Q: What does DFT-LDA give for Sc2MnRu3Si4 (space group C222, no. 21) (remark: doubtful: it includes the strain energy of another functional's geometry)?
A: The energy of mixing from ScMn2Si2 and ScRu2Si2 in the I4/mmm structure is 41.65 meV/atom.